{"formula": "beta-lutetium pyrosilicate", "case": "constrained to the In2Si2O7 lattice", "xc": "PBE", "mean NN distance [angstrom]": 1.729, "average distance from the Lu site to its 6 nearest neighbors [angstrom]": 2.211}
{"formula": "PbSiO4", "sg": "F-43m", "xc": "HSE06", "theoretical energy gap [eV]": 2.45}
{"formula": "GaAlAs2", "sg": "P3m1", "case": "under biaxial strain of +1.5% in the (0001) plane", "xc": "PBEsol", "average volume per atom [Å^3/atom]": 23.5}
{"formula": "hexagonal tantalum diboride", "case": "under biaxial strain of +0.75% in the (0001) plane", "xc": "PBEsol", "lowest optical-branch frequency at the BZ center (negative for an imaginary mode) [cm⁻¹]": 403.9}
{"formula": "LiCuZr4Sb6", "sg": "I-42m", "case": "uniaxial strain ε = -2% along [110]", "xc": "PBEsol", "remark": "doubtful", "strain energy Es [meV atom⁻¹]": 1.753}
{"formula": "AgBiO2", "sg": "R-3m", "xc": "PET-OMat-S+D3(BJ) (machine-learned potential)", "remark": "without LO-TO splitting", "ω_max(Γ) [cm⁻¹]": 553}
{"formula": "Eu2Al2GeS7", "sg": "P-421m", "xc": "PBE+U", "average volume per atom [Å^3/atom]": 25.0}
{"formula": "Pt6GeSi2", "sg": "P-62m", "case": "-2% uniaxial strain along [11-20]", "xc": "PBE", "density of states N(E) averaged over approximately EF ± 0.2 eV [states/eV per atom]": 0.213}
{"formula": "TiMoS4", "sg": "P-6m2", "xc": "LDA", "remark": "doubtful: it includes the strain energy of another functional's geometry", "formation energy per atom [eV/atom]": -1.19}
{"formula": "CoCu", "sg": "P63/mmc", "xc": "MEAM (force field)", "incompressibility [GPa]": 197}
{"formula": "ScAl2N3", "sg": "P3m1", "case": "under biaxial strain of +2% in the (0001) plane", "xc": "PBE0", "theoretical Eg^dir [eV]": 4.993}
{"formula": "Mg2HfSiO6", "sg": "R3", "xc": "PBE", "length of lattice vector a [angstrom]": 5.091, "unit-cell edge length c [angstrom]": 13.67, "density ρ [g/cm3]": 5.701, "mean NN distance [angstrom]": 1.895, "shortest O nearest-neighbour distance [angstrom]": 1.789, "maximum distance from O to its first-shell neighbors [angstrom]": 2.176}
{"formula": "Pt3Ag", "sg": "Cmmm", "xc": "LDA", "density of states N(E) averaged over approximately EF ± 0.2 eV [states/eV per atom]": 0.883}
{"formula": "dihafnium silicide", "sg": "R-3m", "case": "constrained to the Ti2Si lattice", "xc": "PBE", "lowest optical-branch frequency at the BZ center (negative for an imaginary mode) [cm⁻¹]": 166.7}
{"formula": "KTlCl2", "sg": "P-3m1", "case": "constrained to the KTlBr2 lattice", "xc": "PET-MAD-S 1.6 (machine-learned potential)", "remark": "without LO-TO splitting", "ω_max(Γ) [cm⁻¹]": 128}
{"formula": "CdI2-type hafnium disulfide", "case": "under biaxial strain of +1.5% in the (0001) plane", "xc": "LDA", "directionally averaged hole effective mass (harmonic mean) [mₑ]": 0.621, "strain energy Es [meV atom⁻¹]": 4.637, "average in-plane stress (tensile positive) [GPa]": 2.514}